Simulation summary

SevenNet-l3i5 (machine-learned potential) gives LaFeAl4Ge2 (R-3m) a heat of formation of -0.4 eV/atom. DFT-HSE06 predicts that rhombohedral NaRhSe$_{2}$ (R3m) has a calculated lowest direct band-gap energy E$_{dir}$ of 1.939 eV.